{"formula": "rhombohedral ZnHgS2", "sg": "R3m, No. 160", "xc": "GLLB-SC", "electron effective mass [electron masses]": 0.11}
{"formula": "rhombohedral Y2ScInN4", "sg": "R-3m, No. 166", "case": "+3% biaxial strain in the (10-10) plane", "xc": "r2SCAN", "remark": "doubtful", "electron effective mass [electron masses]": 0.48}
{"formula": "LiH2OCl", "sg": "Cmcm", "case": "+1.5% biaxial strain in the (100) plane, other dimensions held", "xc": "PBE+D3", "electron effective mass [electron masses]": 0.48}
{"formula": "monoclinic Ge3Si13", "sg": "Cm, No. 8", "case": "+2% uniaxial strain along [100]", "xc": "AM05", "electron effective mass [electron masses]": 0.31}
{"formula": "Zr3Ge3N8", "sg": "R3", "xc": "GLLB-SC", "electron effective mass [electron masses]": 0.89}
{"formula": "orthorhombic GaAlN2", "sg": "Pmn2_1, No. 31", "case": "+1.5% biaxial strain in the (100) plane", "xc": "PW91", "electron effective mass [electron masses]": 0.25}
{"formula": "hexagonal GaBP2", "sg": "P-6m2, No. 187", "xc": "r²SCAN+SOC", "electron effective mass [electron masses]": 0.14}
{"formula": "MgCdZnSe3", "sg": "P3m1", "xc": "PBEsol", "electron effective mass [electron masses]": 0.10}
{"formula": "orthorhombic Sc2InN3", "sg": "Immm, No. 71", "case": "-3.6% uniaxial strain along [100], other dimensions held", "xc": "AM05", "electron effective mass [electron masses]": 0.39}
{"formula": "monoclinic Pb2SnO3", "sg": "P2_1/m, No. 11", "case": "-3.6% uniaxial strain along [100]", "xc": "rev-vdW-DF2", "electron effective mass [electron masses]": 0.29}
{"formula": "rhombohedral CaZn3O4", "sg": "R3m, No. 160", "case": "-3.6% uniaxial strain along [11-20], other dimensions held", "xc": "PBEsol", "electron effective mass [electron masses]": 0.22}
{"formula": "thiogallate-type CdAl2S4", "case": "+2.4% biaxial strain in the (110) plane, other dimensions held", "xc": "PBEsol+D3", "electron effective mass [electron masses]": 0.26}